Computed values

Ga3In4Sb7 (#146), point defect Se_Sb (site 2 of 3), 1 in 14 by r2SCAN -> a 11.88 Å, unit-cell edge length c 11.10 Å, average distance from the dopant site to its 4 nearest neighbors 2.723 Å, change in cell volume per atom 0.281 %
CdKRbSi (#38) by r2SCAN -> directional harmonic mean hole mass ⟨1/mh*⟩⁻¹ 0.975 m0, VRH shear modulus G 8.59 GPa, aggregate Young's modulus Y (VRH) 22.08 GPa, VRH Poisson's ratio 0.285, polycrystalline longitudinal sound velocity 3.017 km/s, vt (polycrystal) 1.653 km/s
PtHf2Si2(1 0 0) (#127), 6.3 Å film by HSE06 -> E_vac − E_VBM 4.02 eV
HfS3 (P21/m), In substituting for S (site 1 of 3), 16.7% In by r²SCAN+rVV10 -> calculated energy gap between occupied and unoccupied states 0.000 eV
HgPH3 (#11), ultrathin sheet, 3 layers by r²SCAN+rVV10 -> electron affinity (EA) 2.79 eV
Fe3Pt, (100) film, about 7 Å thick, with Mn for the outermost Fe by PBEsol -> E_vac − EF 4.21 eV
SnIn2Au3, (010) thin film, about 8 Å thick (on the ordered crystal's own axes), with Ag for the outermost In by PBEsol -> ⟨dNN⟩ 2.734 Å, vertical distance between the top and bottom atoms 6.589 Å, nearest-neighbor distance between a substituted site and the rest of the film 2.709 Å
PdNbTiHf(1 1 0) (#99), 11.5 Å film by r2SCAN -> average DOS within approximately ±0.2 eV of the Fermi level 1.122 states/eV per atom
beta-GaSe, point defect Nb_Ga, 1 in 16 by r²SCAN+D3(BJ) -> substitutional energy 2.00 eV
Nb2Ir2In (P4/mbm) by PET-OMAD-S (machine-learned potential) -> volume per atom 17.2 Å³/atom
In2Pt3Sb(0 1 0) (#63), 10.6 Å film by PBEsol -> calculated band gap 0.00 eV
RuZrGe (#62) by PET-OMat-S (machine-learned potential) -> formation energy from the elements -0.73 eV atom⁻¹